{"compound": "V_O–H pair near the amorphous Al2O3/β-Ga2O3(-201) heterointerface", "system": "3.1 Å into the amorphous Al2O3 from interface 1", "method": "r²SCAN", "remark": "one site in one model; a lower structure may be missing; the passivant doesn't stay bonded at the defect; includes a wider rearrangement of the stack; its depth differs with its charge; not checked against measurements", "binding energy (positive if bound) relative to interstitial H 5.3 Å into the amorphous Al2O3 (Fermi level at the VBM of β-Ga2O3) [eV]": -0.94, "binding energy (positive if bound) relative to interstitial H 5.3 Å into the amorphous Al2O3 (Fermi level at mid-gap of β-Ga2O3) [eV]": -0.94}